Crystal; Space group; Case; Functional; Mean distance to the nearest neighbour [Å]; Mean distance from the Ga site to its 6 nearest neighbours [Å]
Bi3GaSe6; R3m; on the lattice of Bi3InSe6; r²SCAN+D3(BJ); 2.822; 2.747